{"formula": "Sr2HfTiO6", "sg": "Fm-3m", "xc": "r²SCAN", "remark": "doubtful: it includes the strain energy of another functional's geometry", "formation energy referenced to the Pm-3m phases of SrTiO3 and SrHfO3 [meV/atom]": 3.756}